Simulation summary

hydroxylated β-Ga2O3(010), with 5.8 terminal OH and 5.8 bridging OH per nm², Zn atom (in HOZn; bonded to O, and to 3 O of the surface) of the adsorbed product of the step O-ZnEt* + H2O → O-Zn(OH)* + C2H6 (earlier: ZnEt2 binds at O-H and loses Et as C2H6), coverage 0.73 per nm² / HSE06 ΔSCF on r2SCAN+rVV10 geometries (remark: its lab check passed, but had no case like this; its calibration, in a metal, may not carry over; the product may have lower forms) / Zn 2p3/2 core ionization energy (relative to the vacuum level of the surface with no adsorbate, calibrated using one experimental peak): 1027.38 eV